hybrid DFT (HSE06) predicts that LiCoBr4 in I-4 has an E_f of -1.0 eV atom⁻¹.
DFT (PBEsol) predicts that ordered GaTe0.5Se0.5 in R-3m (+1.5% [11-20]/[1-100] shear strain) (remark: doubtful: the differences between the cells may be largely numerical noise or rounding) has a directionally averaged bare plasma frequency of 7.383 eV and a direction-averaged resistivity scaling figure of merit (ρ_0λ) of 10.13 10⁻¹⁶ Ω m².
DFT (PBEsol) predicts that AgCuGa2Se4 in I-42m has a volume of 23 Å³ per atom.
DFT (r2SCAN) predicts that Ba2Cu3AgO4 in C2/m has a volume of 17 Å³ per atom.
SevenNet-l3i5 (machine-learned potential) predicts that TiNbMoCo in F-43m (remark: without LO-TO splitting) has a top zone-centre optical mode of 205 cm-1.
DFT (r2SCAN) gives Ti2MoAlN2 in Imm2 (at 16 GPa) (remark: without LO-TO splitting) a top zone-centre optical mode of 725 cm-1.
hybrid DFT (HSE06) predicts that tungsten (W) in Pm-3n (-2.4% (110) biaxial strain) has an electronic density of states near the Fermi level (within about 0.2 eV) of 0.259 states/eV per atom, a ΔE vs. the undeformed cell of 32.60 meV per atom and an average in-plane stress (tensile positive) of -14.01 GPa.
PET-OMAD-S (machine-learned potential) predicts that B33 ZrNi in Cmcm has a polycrystalline shear modulus in the Voigt-Reuss-Hill approximation of 38.72 GPa, a VRH Young's modulus of 105.8 GPa, a Poisson's ratio (Hill) of 0.367, an isotropic aggregate V_P of 4.883 km/s, a v_t (polycrystal) of 2.241 km/s and a Debye characteristic temperature from elastic data of 297.5 K. In experiments on ZrNi (Cmcm), the Debye temperature is 270 K (CrB type).